Calculated properties

According to DFT-r2SCAN, Sc5Mg2Rh2Cu [P4/mbm] has an absorption cross section per unit volume of a small sphere in water from 400 to 700 nm of 21 μm²/μm³ and an absorption cross section per unit volume of a small sphere in water from 700 to 1350 nm of 6.0 μm²/μm³. At the DFT-r2SCAN level, La2Pt6P3 [I41/amd] shows a La 5d projected DOS at the Fermi level (states/eV per La atom) of 0.39, a La 4f projected DOS at the Fermi level (states/eV per La atom) of 0.050, a Pt 5d projected DOS at the Fermi level (states/eV per Pt atom) of 0.45 and a P 3p projected DOS at the Fermi level (states/eV per P atom) of 0.30. At the DFT-r2SCAN level, Sc3Ni8Zn [R3m] shows a mean atoms-in-molecules (AIM) basin volume for Sc of 10.4 Å^3, a mean atoms-in-molecules (AIM) basin volume for Ni of 13.8 Å^3 and a mean atoms-in-molecules (AIM) basin volume for Zn of 13.9 Å^3. At the DFT-r2SCAN level, CdPtSn2O6 [Cmmm] shows a N(EF) including spin-orbit coupling of 0.08 per eV per atom. According to DFT-r2SCAN, Ca2AgGa3 [Fmmm] has a mean atoms-in-molecules (AIM) basin volume for Ca of 14.2 Å^3, a mean atoms-in-molecules (AIM) basin volume for Ag of 27.0 Å^3 and a mean atoms-in-molecules (AIM) basin volume for Ga of 25.3 Å^3. According to DFT-r2SCAN, Sc6As2Te3S [C2/m] has an Im ε_inter at ħω = 0.5 eV of 37, an Im ε_inter at ħω = 0.75 eV of 11, an Im ε_inter at ħω = 1 eV of 5.1, an Im ε_inter at ħω = 1.25 eV of 6.2, an Im ε_inter at ħω = 1.5 eV of 11 and an Im ε_inter at ħω = 2 eV of 9.1. At the r2SCAN+rVV10 level, Rb2SiAs2 [Ibam] shows an electron DOS mass mde of 1.4 m_e, a CB effective density of states at 300 K of 4.3e+19 per cm³, an E_CB2 − E_CB1 of 0.04 eV, a hole effective mass mh* of 0.91 m_e, a density of states effective mass of holes of 1.1 m_e and an effective density of states in the valence band at 300 K of 3e+19 per cm³. At the DFT-r2SCAN level, Zr6CoCu [I4/mmm] shows an optical reflectivity R at 450 nm of 54 %, an optical reflectivity R at 550 nm of 58 %, an optical reflectivity R at 633 nm of 63 % and an optical reflectivity R at 650 nm of 63 %. At the DFT-r2SCAN level, Ca2Pt4Al3Ge [P-4m2] shows a density of states at the Fermi energy of 0.51 per eV per atom. At the r2SCAN+U level, Rb4NaPu3O8 [C2/m] shows a mean atoms-in-molecules (AIM) basin volume for Rb of 23.9 Å^3, a mean atoms-in-molecules (AIM) basin volume for Na of 8.8 Å^3, a mean atoms-in-molecules (AIM) basin volume for Pu of 17.5 Å^3 and a mean atoms-in-molecules (AIM) basin volume for O of 16.1 Å^3. At the DFT-r2SCAN level, La3Pt8Sb [R3m] shows a Sb 5s orbital occupancy per atom of 1.6, an antimony 5s band centre (filled states only, Fermi level at zero) of -9.61 eV, a Sb 5p orbital occupancy per atom of 3.2 and an antimony 5p band centre (filled states only, Fermi level at zero) of -3.64 eV. According to r2SCAN+rVV10, Rb2PaUSe6 [Fm-3m] has a net magnetization of 0.00 μ_B/atom.